DFT (LDA) run on intermetallic ScTi₂Ga₄(101) (space group I4/mmm, No. 139), film thickness 16.6 Å (remark: doubtful: it includes the strain energy of another functional's geometry) finished: surface energy = 1.69 J m⁻²
DFT-PBEsol run on barium hafnium arsenide (BaHfAs₂) (space group P6₃/mmc, No. 194), (11-20) surface plane, film thickness 6.0 Å finished: surface energy = 0.96 J m⁻²
EAM (force field) run on intermetallic PdAg₃(10-10) (space group P6₃/mmc, No. 194), film thickness 9.8 Å finished: surface energy = 1.03 J m⁻²
MACE-MPA-0 (machine-learned potential) run on Ni₂KSb₂P₂(100) (space group Immm, No. 71), film thickness 12.6 Å finished: surface energy = 0.56 J m⁻²
N12 run on intermetallic Ti₅Pd₃(110) (space group P4/mmm, No. 123), film thickness 4.1 Å (remark: doubtful: it includes the strain energy of another functional's geometry) finished: surface energy = 1.99 J m⁻²
DFT-PBEsol run on Pb₃MgS₃Se(010) (space group Cm, No. 8), film thickness 4.1 Å finished: surface energy = 0.27 J m⁻²
hybrid DFT (HSE06) run on intermetallic Zr₄MnRh₃(110) (space group P4/mmm, No. 123), film thickness 11.4 Å (remark: doubtful: it includes the strain energy of another functional's geometry) finished: surface energy = 1.08 J m⁻²
HSEsol+SOC run on indium bismuth oxide (In₂BiO₅) (space group C2/c, No. 15), (110) surface plane, film thickness 10.0 Å (remark: doubtful: it includes the strain energy of another functional's geometry) finished: surface energy = 0.89 J m⁻²
DFT-PBEsol run on barium yttrium bismuth sulfide (Ba₂Y₂Bi₂S) (space group I4/mmm, No. 139), (100) surface plane, film thickness 12.9 Å finished: surface energy = 0.63 J m⁻²
DFT (r2SCAN) run on uranium vanadium oxide (UV₂O₆) (space group P-31m, No. 162), (11-20) surface plane, film thickness 9.9 Å finished: surface energy = 1.12 J m⁻²
PET-MAD-S 1.6 (machine-learned potential) run on Rh (space group R-3m), (0001) surface, 19.6 Å film finished: surface energy = 2.21 J m⁻²
hybrid DFT (HSE06) run on intermetallic Ag₂Cu₃Al₈(110) (space group Cmmm, No. 65), film thickness 20.5 Å (remark: doubtful: it includes the strain energy of another functional's geometry) finished: surface energy = 1.08 J m⁻²
DFT (LDA) run on intermetallic Ag₆Al(11-20) (space group R-3, No. 148), film thickness 3.8 Å finished: surface energy = 1.56 J m⁻²
r2SCAN+rVV10 run on YCoSn (space group Pnma), (100) surface, 10.8 Å film finished: surface energy = 1.67 J m⁻²
MACE-MPA-0 (machine-learned potential) run on intermetallic Ta₅Pt(110) (space group C2/m, No. 12), film thickness 12.7 Å finished: surface energy = 2.56 J m⁻²
r2SCAN+SOC run on BeZnGe2As4 (space group I-42m), (100) surface, 13.8 Å film (remark: doubtful: it includes the strain energy of another functional's geometry) finished: surface energy = 1.05 J m⁻²
SevenNet-0 (machine-learned potential) run on SrPtCuAl5 (space group Imm2), (010) surface, 18.2 Å film finished: surface energy = 0.88 J m⁻²
MACE-MPA-0 (machine-learned potential) run on TiNi2Si2 (space group P4/nmm), (100) surface, 7.1 Å film finished: surface energy = 1.95 J m⁻²
PET-MAD-S 1.6 (machine-learned potential) run on intermetallic Ti₅Zn₂Al(100) (space group I4/mmm, No. 139), film thickness 9.9 Å finished: surface energy = 2.03 J m⁻²
DFT (r2SCAN) run on BeSiSb₂(110) (space group I-42d, No. 122), film thickness 12.3 Å finished: surface energy = 0.83 J m⁻²
hybrid DFT (HSE06) run on RbNbCl6 (space group R-3m), (11-20) surface, 9.6 Å film finished: surface energy = 0.01 J m⁻²
DFT-PBEsol run on Cu₂GeS₂Te(100) (space group Imm2, No. 44), film thickness 7.8 Å finished: surface energy = 0.39 J m⁻²
DFT-PBEsol run on K₂RbH₂F(110) (space group I4/mmm, No. 139), film thickness 11.2 Å finished: surface energy = 0.15 J m⁻²
r2SCAN+SOC run on La2RhSn4 (space group Amm2), (010) surface, 11.5 Å film (remark: doubtful: it includes the strain energy of another functional's geometry) finished: surface energy = 1.12 J m⁻²